{"compound": "SnTe₂", "system": "2D form, two layers, parallel, Te over Te", "method": "PBE+D3(BJ)", "remark": "doubtful", "density of states within about 0.2 eV of the Fermi level [states/eV per atom]": 0.483}